Simulation summary

Task: estimate the r2SCAN on HSE06 geometries result for the N_O–N_O complex in m-hafnium(IV) oxide (charge +1, spin 1/2, on the O site with 3 Hf at a mean 2.08 Å and the O site with 3 Hf at a mean 2.08 Å, about C1 symmetry, nucleus: N with 1 N at 1.36 Å and 3 Hf at 2.19 to 2.20 Å, part of the defect, 1.36 Å from the atom with the most spin) (remark: the sign means little, as η is near 1).
Answer: e²Qq/h (¹⁴N) 3.74 MHz

Task: estimate the r2SCAN+rVV10 on r2SCAN geometries result for one extra Ge atom in 7% F fluorosilicate glass (SiOF) (total cell charge 0, mean over cells of the lowest-energy site) (remark: not checked against measurements; the glass is a bond-switching model).
Answer: dissolution energy relative to bulk Ge 2.93 eV and insertion energy relative to an isolated Ge atom -1.13 eV